DFT results

formula & space group & method & C_abs/V of a small sphere in water (400–700 nm) [μm²/μm³] & C_abs/V of a small sphere in water (700–1350 nm) [μm²/μm³] \\
\hline
LaIn3Te4 & R-3m & r2SCAN+rVV10 & 7.5 & 5.4 \\